At the DFT-LDA level, a (11-20)-oriented surface of In2PdIrMg4 [P-6m2] (slab thickness = 11.5 Å) (remark: doubtful: it includes the strain energy of another functional's geometry) shows a γ_surf of 1.28 J/m^2.
According to r2SCAN+rVV10, the (001) surface of MgV2O6 [C2/c] (8.1 Å film) has a γ_surf of 1.05 J/m^2.
According to DFT (PBEsol), the (010) surface of Pt5In [Cmmm] (6.0 Å film) has a γ_surf of 2.15 J/m^2.
According to DFT (PBEsol), a (101)-oriented surface of Fe4NbHf5 [P4/mmm] (slab thickness = 12.2 Å) has a γ_surf of 2.84 J/m^2.
According to PET-OMat-S (machine-learned potential), a (10-11)-oriented surface of Ga3Ba [P6_3/mmc] (slab thickness = 7.3 Å) has a γ_surf of 0.48 J/m^2.
According to mBEEF, a (100)-oriented surface of ThCr2Si2-type Co2SrSi2 (slab thickness = 3.9 Å) (remark: doubtful: it includes the strain energy of another functional's geometry) has a γ_surf of 1.63 J/m^2.
According to MACE-MPA-0 (machine-learned potential), the (100) surface of Co2Pd2Ni5 [C2/m] (5.1 Å film) has a γ_surf of 2.53 J/m^2.
At the rMS-RPBEl level, a (110)-oriented surface of PdCo2Fe3 [P4/mmm] (slab thickness = 7.7 Å) (remark: doubtful: it includes the strain energy of another functional's geometry) shows a γ_surf of 2.25 J/m^2.
According to DFT-LDA, the (101) surface of CuAl2Se4 [I-42m] (9.5 Å film) (remark: doubtful: it includes the strain energy of another functional's geometry) has a γ_surf of 0.79 J/m^2.
According to DFT (PBEsol), a (110)-oriented surface of SnHgCa2 [Fm-3m] (slab thickness = 16.0 Å) has a γ_surf of 0.69 J/m^2.
At the DFT (PBEsol) level, a (100)-oriented surface of CoFeMn2 [I4/mmm] (slab thickness = 6.9 Å) (remark: doubtful) shows a γ_surf of 3.50 J/m^2.
At the DFT (PBEsol) level, a (11-20)-oriented surface of TlNdS2 [R-3m] (slab thickness = 4.1 Å) shows a γ_surf of 0.55 J/m^2.